Calculated properties

[HSE06] NaNbO3 (space group Pm-3m), at 8 GPa (remark: doubtful): reciprocal of the direction-averaged inverse hole effective mass = 1.453 m_0